Within GGA-PBE, a neutral Ga-site vacancy in Ga3AlAsP3 (space group R3m) (cell size N_atoms = 32) (remark: doubtful: the moment doesn't fit the electron count, so bands are partly filled on this k-mesh) is found to have a net spin magnetization integrated over the cell of 1.745 Bohr magnetons and a highest spin magnetic moment among all atomic sites of 0.125 Bohr magnetons.
The (010) face of ZrHfO4 (space group Pmmn) (film thickness 7.1 Å) was studied in GGA-PBE, where its EA equals 2.4 eV.
Within LDA, the (010) face of CdSn2SeTe2 (space group P2_1/m) (film thickness 8.8 Å) is found to have an E_vac − E_VBM of 5.0 eV.
Within r²SCAN+D3(BJ), Mo2WS3Se3 (space group Cm) is found to have a lattice constant a of 12.88 Å, a cell length b of 3.240 Å, a unit-cell parameter c of 9.834 Å, a calculated density of 6.780 g/cm3, an average nearest-neighbor distance of 2.437 Å and a conventional-cell β of 122.2 degrees.
A substitutional C impurity at the N site (next to 3 Al and 3 Y) in AlScY2N4 (space group R-3m) (1 of 16 replaced) was studied in GGA-PBE, where its net spin magnetization integrated over the cell equals 0.926 Bohr magnetons and its highest spin magnetic moment among all atomic sites equals 0.358 Bohr magnetons.
Within GGA-PBEsol, a neutral Hf-site vacancy in Zr3HfO8 (space group P-4m2) (pure-element reservoirs, 48-atom supercell) is found to have an E_form of 16.9 eV.
Within HSE06@PBE, a sheet of BiTeCl (space group P63mc) (2 layers) (remark: doubtful) is found to have an E_vac − E_VBM of 7.2 eV.
AlN was studied in LDA, where its directionally averaged hole effective mass (harmonic mean) equals 0.674 m0.
Within LDA, a 2D slab of Pt2S3Te is found to have a theoretical band-gap energy of 0.3 eV.
LaRhGe3 (space group I4mm) was studied in PET-OMAD-S (machine-learned potential), where its formation energy from the elements equals -0.8 eV/atom.
The (11-20) face of B2AsSb (space group R3m) (film thickness 8.9 Å) was studied in RPBE, where its EA equals 4.3 eV.
A neutral Co vacancy in Co2FeSi (space group Fm-3m) (32-atom cell) was studied in revPBE (remark: doubtful), where its mean density of states in a window of roughly ±0.4 eV centred on E_F equals 0.719 states/eV per atom and its spin polarization P close to the Fermi level equals -44.76 %.